DFT results

Within PBEsol, with HSE06's band energies, tetragonal PbAu2Cl8 (#97) is found to have an ab-plane hole mobility μh for tetragonal, trigonal or hexagonal symmetry of 2 cm2/V·s and a relative contribution of acoustic modes to the resistivity of holes, to the nearest 5% of 0.0 %.
orthorhombic V2C (#58) was studied in DFT-r2SCAN, where its magnetization M equals 0.0 Bohr magnetons per atom.
In experiments on Ga0.5In0.5As (alloy), the band gap is 0.8 eV (polycrystal, 100 K, direct, n = 5e16 to 2.5e18 cm-3, photoconductivity). CuPt-ordered InGaAs2 (R3m) was studied in r2SCAN+rVV10, where its calculated band-gap energy equals 0.2 eV.
orthorhombic K3PdCl5 (#62) was studied in r2SCAN+rVV10, where its heat of formation equals -1.8 eV/atom.
trigonal ScAlCO (#164) was studied in DFT-r2SCAN, where its static dielectric constant ε0 equals 21.
Within DFT-r2SCAN, tetragonal BeB2S4 (#121) is found to have a calculated minimum direct energy gap of 2.01 eV.
CuFe2InSe4 (I-42m) was studied in DFT-r2SCAN, where its heat of formation equals -0.4 eV/atom.
monoclinic LiAlI4 (#7) was studied in r2SCAN, of the electrons alone, at long wavelengths, where its double refraction equals 0.021 and its refractive index n equals 1.857.
tetragonal Na3BaNiGe (#129) was studied in DFT-r2SCAN, where its transparency bandwidth above the lowest plasmon energy equals 0.00 eV, its energy width of the hyperbolic regime equals 0.00 eV, its C*ab equals 11, its CIE 1976 lightness (L*) equals 82, its a* (+ red, − green) equals 2 and its CIE b* equals 11.
orthorhombic AlSnO(BO3) (#62) was studied in r2SCAN+rVV10, where its crystal density equals 4.56 g/cm³, its energy relative to the most stable decomposition products equals 38 meV atom⁻¹ and its atomization energy per atom equals 6.11 eV/atom.
WTeO6 (R-3) was studied in DD-r2SCANH with spin-orbit coupling, where its calculated band-gap energy equals 3.9 eV.
MgIn2SnP4 (Pmn21) was studied in derived from G0W0@r2SCAN (with r2SCAN's spin-orbit coupling added), where its calculated absolute deviation of the G0W0 bandgap with spin-orbit coupling from 1.7 eV equals 0.28 eV.
Within DFT-r2SCAN, tetragonal SrTlIn3 (#119) is found to have a magnetization M of 0.0 Bohr magnetons per atom.
Ge2TeO6 (P-31m) was studied in DFT-HSE06, where its cell volume per atom equals 11 Å^3/atom.
hexagonal LiBeSb (#186) was studied in a calculation of masses (PBEsol's bands fitted to HSE06's, with spin-orbit coupling), where its electron Fermi-surface complexity factor calculated with the HSE06 hybrid functional equals 8.0, its electron density-of-states effective mass (HSE06) equals 1.38 m_e, its minimum eigenvalue of the electron effective mass tensor at the HSE06 level equals 0.25 m_e, its largest principal electron effective mass (HSE06) equals 1.42 m_e, its minimum vertical separation between the two lowest conduction bands near the CBM (HSE06) equals 0.77 eV and its assured Fermi surface complexity factor for electrons from HSE06 equals 8.0.
Within DFT-PBEsol, orthorhombic TaIrZn (#63) is found to have a heat of formation of -0.4 eV/atom.
orthorhombic Fe2Ge (#57) was studied in DFT-r2SCAN, where its heat of formation equals 0.0 eV/atom.
Within PBEsol, for the best-conducting or the mean polarisation, rhombohedral Na2Ag2Sn (#166) (wavelength: 633, thickness: 10) (remark: above a zero of ε1 at 2.35 eV that is too damped to count) is found to have a lowest plasmon energy for the most conductive or the average polarisation of 9.20 eV.
Within DFT-r2SCAN, orthorhombic Y(CO3)(OH) (#38) is found to have a magnetization M of 0.0 Bohr magnetons per atom.
Within DFT-r2SCAN, trigonal BaMn2Sb2 (#164) is found to have a mh* along the heaviest direction of 1.45 m_e, a VB1–VB2 splitting at the VBM of 0.00 eV, a minimum interband spacing to the next-higher band over near-edge electron states of 0.89 eV and a minimum VB1–VB2 splitting over states near the VBM of 0.00 eV.
Within DFT-r2SCAN, tetragonal Na2BeSiSe4 (#121) is found to have a magnetization M of 0.0 Bohr magnetons per atom.
Bi2CoAlO6 (R3) was studied in r2SCAN+U, where its cell volume per atom equals 11 Å^3/atom.
Within r2SCAN+rVV10, rhombohedral NaBiTe2 (#166) is found to have a crystal density of 6.27 g/cm³, an energy relative to the most stable decomposition products of -62 meV atom⁻¹ and an atomization energy per atom of 2.82 eV/atom.
orthorhombic YNiSi (#62) was studied in r2SCAN, from the optical spectrum, where its conduction-electron plasma energy equals 3.47 eV.